Computed values

wurtzite AlN, Ge_Al-Si_Al, in the q = -2 charge state | r2SCAN | N Bader charge averaged over 2 atoms located 6.2 Å from the center of the defect -2.41 e
(001)-oriented monoclinic ZrO₂ after surface hydroxylation (7.5 × 10¹⁴ OH/cm² in bridging sites), N atom (in C6H16HfN2; bonded to 2 C and Hf) of the adsorbed product of the step O-H* + O-Hf(NEtMe)3* → (O)2Hf(NEtMe)2* + HNEtMe (earlier: Hf(NEtMe)4 binds at O-H and loses NEtMe as HNEtMe), adsorbed at a surface density of 0.93 × 10¹⁴ per cm² | r²SCAN on r²SCAN+rVV10 geometries (remark: the product may have lower forms) | Bader atomic charge q(N) in the electronic ground state -1.31 e | QTAIM charge of N in the presence of the core hole, including the hole's charge -1.21 e | adsorbate's uptake of Bader electrons in response to core ionisation (overstates the charge transfer) 0.22
vanadium silicide VSi₂ (P6₂22, hexagonal), V_Si–N complex, 1 Si and 3 V around the nitrogen atom | r2SCAN | QTAIM atomic charge q(N) -1.65 e | V_Bader(N) 11.2 Å3
(111) face of TiN with NH filling all positions of the missing next nitrogen layer, surface N atom (bonded to 2 Ti; accepting an H bond from O; level with the adsorbate-free surface's top heavy atom) beside reacted O3 (split into HO2 (with H from the slab, on Ti) and O (on Ti)), adsorbed at a surface density of 1.08 × 10¹⁴ per cm² | r²SCAN on r²SCAN+rVV10 geometries (remark: an idealized termination; other products may be lower) | Bader atomic charge q(N) in the electronic ground state -1.30 e | QTAIM charge of N in the presence of the core hole, including the hole's charge -1.17 e